r²SCAN gives L12 LaPb3 in Pm-3m a plasma energy of 6.6 eV, a root mean square Fermi speed of 0.86 ×10⁶ m/s, a coupling weighted logarithmic mean phonon energy of 7.0 meV, a coupling weighted root mean square phonon energy of 7.9 meV, a lambda times mean square phonon energy of 55 meV² and a phonon energy below which half of lambda lies of 7.0 meV.
r²SCAN predicts that Y4Ti2Nb2O15 in Imm2 has a largest electrons' part of the Pockels coefficient of 1.44 pm/V.
HSE06+SOC predicts that n-type carriers in monoclinic silver cadmium aluminum telluride (AgCdAlTe₃) in Cm has a highest power factor over relaxation time (300 K) of 8.9 ×10¹⁰ W/(m K² s), a highest power factor over relaxation time (600 K) of 24 ×10¹⁰ W/(m K² s) and a highest power factor over relaxation time (900 K) of 39 ×10¹⁰ W/(m K² s).
r²SCAN gives trigonal zinc sulphide in P3m1 an energy above hull of 0.0 meV/atom, a cohesive energy of 3.19 eV/atom and a density of 4.13 g/cm³. Measurements on ZnS (phase not stated) find a cohesive energy of 145.8 kcal/mol (atomization energy per formula unit). Measurements on ZnS (α, P63mc) find a density of 4.087 g/cm³.